Simulation summary

Compound  System  Theory  Remark  Result
clean (111) surface of aluminum  band of the skeletal bend at C bonded to Mo and O (mixed with the skeletal bend at Mo bonded to three Al and five C; the highest in wavenumber of 4 such; 3 modes per cell) at the reacting site after the step Mo(CO)6 → Mo(CO)5* + CO*, computational cell 1.1 nm² in area  r2SCAN+rVV10  such values missed their lab check in r2SCAN+rVV10; the product may have lower forms  minimum harmonic wavenumber among the band's modes 574 cm-1; highest harmonic frequency in the band 602 cm-1
(0001) surface of β-Si3N4 bearing 6.0 NH2 and 6.0 NH per square nanometer  band of the C-H stretch of CH bonded to two C (5 modes per cell) at the reacting site after the step N-H* + SiPh(OMe)3 → N-SiPh(OMe)2* + MeOH, computational cell 1.5 nm² in area  r2SCAN+rVV10  such values missed their lab check in r2SCAN+rVV10; the product may have lower forms  minimum harmonic wavenumber among the band's modes 3135 cm-1; highest harmonic frequency in the band 3168 cm-1; harmonic vibrational frequency for an electric field normal to the surface 3165 cm-1; harmonic vibrational frequency (E ∥ surface) 3160 cm-1
clean (110) surface of molybdenum  band of the bend of CH bonded to two C and two Mo (mixed with the bend of CH bonded to two C and Mo; the 2nd highest in wavenumber of 5 such; 2 modes per cell) at the reacting site after the step C5H5* → C5H4* + H* (earlier: Cp is adsorbed alone), computational cell 1.1 nm² in area  r2SCAN+rVV10  such values missed their lab check in r2SCAN+rVV10; the product may have lower forms  minimum harmonic wavenumber among the band's modes 1043 cm-1; highest harmonic frequency in the band 1063 cm-1
O/Ir(111) at θ = 1/4 ML, fcc hollow sites, (2×2)  band of the C-H stretch of CH bonded to two C and Ru (5 modes per cell) at the reacting site after the step RuCp2 → Ru(C5H5)* + C5H5*, computational cell 1.0 nm² in area  r2SCAN+rVV10  such values missed their lab check in r2SCAN+rVV10; the product may have lower forms  minimum harmonic wavenumber among the band's modes 3205 cm-1; highest harmonic frequency in the band 3234 cm-1
amorphous SiO2 with 4.1 OH per nm²  band of the O-H stretch of OH bonded to Si (2 modes per cell) at the reacting site before the step O-H* + Si(nPr)(OMe)3 → O-Si(OMe)3* + C3H8, 1.5 nm² cell  r2SCAN+rVV10  such values missed their lab check in r2SCAN+rVV10; one small patch, and a learned potential made the glass  minimum harmonic wavenumber among the band's modes 3831 cm-1; highest harmonic frequency in the band 3861 cm-1; harmonic vibrational frequency for an electric field normal to the surface 3859 cm-1; harmonic vibrational frequency (E ∥ surface) 3835 cm-1
hydroxylated α-Al2O3(0001), with 15.3 bridging OH per nm²  band of the antisymmetric deformation of CH3 bonded to O (mixed with the umbrella of CH3 bonded to O; 4 modes per cell) at the reacting site after the step O-H* + SiPh(OMe)3 → O-SiPh(OMe)2* + MeOH, 1.4 nm² cell  r2SCAN+rVV10  such values missed their lab check in r2SCAN+rVV10; the product may have lower forms  minimum harmonic wavenumber among the band's modes 1478 cm-1; highest harmonic frequency in the band 1494 cm-1
4H-SiC(0001), with one H on each top Si atom  band of the umbrella of CH3 bonded to N (mixed with the antisymmetric deformation of CH3 bonded to N; 6 modes per cell) at the reacting site after the step Si-H* + Hf(NMe2)4 → Si-Hf(NMe2)3* + HNMe2, 1.0 nm² cell  r2SCAN+rVV10  the product may have lower forms  minimum harmonic wavenumber among the band's modes 1416 cm-1; highest harmonic frequency in the band 1454 cm-1
TiN(111) surface with a complete O layer in place of the next N layer and H on a third of the O atoms  band of the antisymmetric Ti-O stretch of O bonded to three Ti (16 modes per cell), computational cell 0.9 nm² in area  r2SCAN+rVV10  such values missed their lab check in r2SCAN+rVV10; an idealized termination  minimum harmonic wavenumber among the band's modes 391 cm-1; highest harmonic frequency in the band 448 cm-1